With DFT (r2SCAN), we obtain for tetragonal Ir1 Nb1 Os2 (P4/mmm) an electronic density of states N(EF) with SO coupling of 0.78 per eV per atom and a binding energy per atom relative to free atoms (SOC included) of 7.39 eV per atom. With DFT (r2SCAN), we obtain for tetragonal Bi4 Cl1 O8 Ta1 (P4/mmm) a mass density of 9.26 g/cc. With DFT (r2SCAN), we obtain for YIrSbO (P4/nmm) an occupation n_4d per Y atom of 1.4, a DOS-weighted average of E − EF over occupied Y 4d states of -5.25 eV, an occupation n_5d per Ir atom of 8.2, a DOS-weighted average of E − EF over occupied Ir 5d states of -3.42 eV, an occupation n_5s per Sb atom of 1.6 and a DOS-weighted average of E − EF over occupied Sb 5s states of -10.75 eV. With DFT (r2SCAN), we obtain for tetragonal Cr4 Pd1 V5 (P4/mmm) an unscreened Drude plasma energy of 3.91 eV, a lowest principal unscreened plasma frequency of 2.80 eV, a first (lowest) plasmon energy of 10.58 eV, an αs (opaque sample) of 41 %, a VLT (10 nm film) of 15 % and a spectral width of the hyperbolic regime of 0.00 eV. Calculations on monoclinic As4 Ba2 Be2 Th1 (C2/m) with r2SCAN+rVV10 yield a ΔEf of -1.10 eV per atom. With GW (G₀W₀@r2SCAN), we obtain for Cs2Pt3Se4 (Fmmm) a theoretical energy gap of 2.29 eV. Calculations on rhombohedral C18H48Si4Sn (R3) with r2SCAN+rVV10 yield a ΔEf of -0.17 eV per atom. Calculations on the 193Ir Mössbauer spectrum of Y4IrSe3 (Cmmm) with DFT (r2SCAN) yield a δIS (Ir, rel. to Ir metal) of 3.26 mm/s.